When AgCuHgSiS4 in I-4 is calculated with PBEsol, the conduction-band effective mass is 0.11 m0.